{"compound": "BaSrCo4O8", "space_group": "#147", "system": "+3% uniaxial strain along [0001]", "method": "MACE-MPA-0 (machine-learned potential)", "E_strain [meV per atom]": 4.226, "uniaxial stress σ (positive in tension) [GPa]": 3.067}